Simulation summary

Formula & Space group & Method & Result \\
\hline
KGdTe2O8 & Cmcm & DFT-r2SCAN & electron mass (along a) 0.43 m_e; electron mass (along c) 0.61 m_e; electron mass (along b) 0.66 m_e \\
Cs2AuICl6 & I4/mmm, tetragonal & r2SCAN+rVV10 & distance to the next valence band 1.40 eV \\